clean Cu(100), ordered monolayer of the alcohol C18H38O (R-OH → RO* + ½ H2, R = octadecyl), 3.94 molecules per nm², 1 per cell
functional: rev-vdW-DF2
number of gauche bonds in the tails: 0 per cell
mean number of bonds to the surface: 2 per molecule
mean bond length from the molecule's O to the surface's Cu: 1.97 Å

CH2CH(O)CCH* + O* -> CHCCH(CH)O* + OH* on Rh (100)
functional: rev-vdW-DF2
C-H distance in the transition state (breaking bond): 1.36 Å
H-O distance in the transition state (forming bond): 1.32 Å
magnitude of the transition state's imaginary frequency (rigid slab): 1545 cm-1
net Bader charge on the adsorbate in the transition state: -1.49 e
zero-point correction to the forward barrier: -0.15 eV